- cubic Sc2O3 in Ia-3, N on O's site next to a vacancy of Sc, charge +4, C1 symmetry, local vibrational mode: the 5th highest of 5 found about its light atoms: r2SCAN (remark: its lab check passed, but had no case like this) isotopic shift in harmonic frequency on replacing the defect's ¹⁴N with ¹⁵N -6.5 cm-1
- zinc-blende GaAs, nearest-neighbor Mg<sub>Ga</sub>–B<sub>Ga</sub> pair, charge -1, Cs symmetry, local vibrational mode: the 3rd highest of 6: r2SCAN harmonic vibrational frequency shift on substituting ¹⁰B for the defect's ¹¹B 21.4 cm-1
- hexagonal La<sub>2</sub>O<sub>3</sub> in P-3m1, nearest-neighbor Si<sub>La</sub>–Al<sub>La</sub> pair, charge -1, C1 symmetry, local vibrational mode: the 2nd highest of 7, mainly a stretch of O-Si: r2SCAN (remark: its lab check passed, but had no case like this; the structure may be metastable in r2SCAN) harmonic vibrational frequency shift on substituting ³⁰Si for the defect's ²⁸Si -7.8 cm-1
- 4H-SiC, nearest-neighbor P<sub>Si</sub>–Cl<sub>C</sub> pair, 4H polytype, charge 0, Cs symmetry, local vibrational mode: the highest of 3, mostly of atoms other than the defect's P, in a phonon gap: r2SCAN (remark: its lab check passed, but had no case like this) isotopic shift Δω in the harmonic approximation (¹³C relative to ¹²C at a site 1.81 Å from the P of the defect) -17.5 cm-1
- hexagonal GaN, nearest-neighbor Sc<sub>Ga</sub>–B<sub>Ga</sub> pair, charge 0, Cs symmetry, local vibrational mode: the 3rd highest of 6, mostly of atoms other than the defect's B, in a phonon gap: r2SCAN (remark: its lab check passed, but had no case like this) harmonic vibrational frequency shift on substituting ¹⁰B for the defect's ¹¹B 2.0 cm-1, harmonic wavenumber shift Δν for ¹⁵N-for-¹⁴N substitution at one nitrogen atom 1.75 Å from the defect's boron -5.7 cm-1
- ordered Hf<sub>0.5</sub>Zr<sub>0.5</sub>O<sub>2</sub> in Pc, nearest-neighbor Sr<sub>Hf</sub>–N<sub>O</sub> pair, polar orthorhombic phase, Hf and Zr in alternate (001) planes, charge -1, at a 4-fold site of O, C1 symmetry, local vibrational mode: the only one, mainly a stretch of O-N: r2SCAN (remark: its lab check passed, but had no case like this; may lie within the host's longitudinal optical band) isotopic shift in harmonic frequency on replacing the defect's ¹⁴N with ¹⁵N -11.1 cm-1